{"formula": "chalcopyrite silver gallium sulfide", "xc": "DFT-r2SCAN", "remark": "signs depend on the cell's orientation", "SHG coefficient d14 [pm/V]": 15.4}
{"formula": "Ag2AlBSe4", "sg": "I-4", "xc": "DFT-r2SCAN", "remark": "signs depend on the cell's orientation", "SHG coefficient d14 [pm/V]": 15.3, "SHG coefficient d31 [pm/V]": -6.68}
{"formula": "selenium dioxide", "sg": "Cc, No. 9", "xc": "DFT-r2SCAN", "remark": "signs depend on the cell's orientation", "SHG coefficient d11 [pm/V]": 9.42, "SHG coefficient d31 [pm/V]": 3.14, "SHG coefficient d33 [pm/V]": -1.03, "SHG coefficient d12 [pm/V]": -0.84, "SHG coefficient d13 [pm/V]": 0.83, "SHG coefficient d32 [pm/V]": -0.71}
{"formula": "bismuthyl nitrate", "sg": "Aem2, No. 39", "xc": "DFT-r2SCAN", "remark": "signs depend on the cell's orientation", "SHG coefficient d31 [pm/V]": 2.61, "SHG coefficient d32 [pm/V]": -1.69, "SHG coefficient d33 [pm/V]": -1.38}
{"formula": "La3CuSnSe7", "sg": "P63, No. 173", "xc": "DFT-r2SCAN", "remark": "signs depend on the cell's orientation", "SHG coefficient d31 [pm/V]": 17.7, "SHG coefficient d33 [pm/V]": -13.2}
{"formula": "SrBiO3", "sg": "R3, No. 146", "xc": "DFT-r2SCAN", "remark": "signs depend on the cell's orientation", "SHG coefficient d22 [pm/V]": 18.2, "SHG coefficient d33 [pm/V]": -5.16, "SHG coefficient d31 [pm/V]": -1.32, "SHG coefficient d11 [pm/V]": -1.31}
{"formula": "BaNb2F12", "sg": "P1", "xc": "DFT-r2SCAN", "remark": "signs depend on the cell's orientation", "SHG coefficient d31 [pm/V]": 0.07, "SHG coefficient d11 [pm/V]": 0.07, "SHG coefficient d12 [pm/V]": -0.04, "SHG coefficient d14 [pm/V]": -0.02}
{"formula": "AgBi(SeO4)2", "sg": "I-4, No. 82", "xc": "DFT-r2SCAN", "remark": "signs depend on the cell's orientation", "SHG coefficient d31 [pm/V]": -6.09, "SHG coefficient d14 [pm/V]": -0.06}
{"formula": "Cd4Te3Se", "sg": "Pmm2, No. 25", "xc": "DFT-r2SCAN", "remark": "signs depend on the cell's orientation", "SHG coefficient d32 [pm/V]": -61.3, "SHG coefficient d31 [pm/V]": 59.2, "SHG coefficient d33 [pm/V]": 0.17}
{"formula": "Zn(OH)2", "sg": "P212121", "xc": "DFT-r2SCAN", "remark": "signs depend on the cell's orientation", "SHG coefficient d14 [pm/V]": 0.18}
{"formula": "RbOH·H2O", "sg": "Cmc21", "xc": "DFT-r2SCAN", "remark": "signs depend on the cell's orientation", "SHG coefficient d33 [pm/V]": 0.56, "SHG coefficient d32 [pm/V]": 0.30, "SHG coefficient d31 [pm/V]": 0.29}
{"formula": "Cd4TeSe3", "sg": "P-43m", "xc": "DFT-r2SCAN", "remark": "signs depend on the cell's orientation", "SHG coefficient d14 [pm/V]": -41.5}